[rSCAN] ordered Si₀.₁₂₅Ge₀.₈₇₅ (space group P4̄m2), P = 3 GPa: volume = 21.7 Å³ per atom